Task: estimate the r²SCAN+rVV10 result for CuLa$_{2}$RbSe$_{4}$ [No. 63].
Answer: ΔE(VB1–VB2) 0.00 eV

Task: estimate the DFT-r2SCAN result for GeIrTe [No. 14].
Answer: ΔE(VB1–VB2) 0.39 eV